Computed values

Q: What does TASK give for Cd3SnSe4 (space group I-42m) (on the lattice of Cd3ZnSe4)?
A: The calculated direct band gap is 2.268 eV.

Task: estimate the HSEsol result for Sb2SSeTe (space group P2_1/m) (+3% biaxial strain in the (010) plane, other dimensions held).
Answer: calculated direct band gap 0.841 eV